Q: What does r2SCAN on r2SCAN+rVV10 geometries give for a surface Ta atom (bonded to H and 10 Ta, and to N of the adsorbate; 0.1 Å above the adsorbate-free surface's top heavy atom) beside the adsorbed product of the step NH2* → NH* + H* (earlier: NH2 is adsorbed alone) on pristine tantalum (110) substrate (0.81 nm⁻² coverage) (remark: the product may have lower forms)?
A: The Bader atomic charge q(Ta) in the electronic ground state is 0.35 e and the q<sub>Bader</sub>(Ta) with the core hole (hole charge included) is -0.34 e.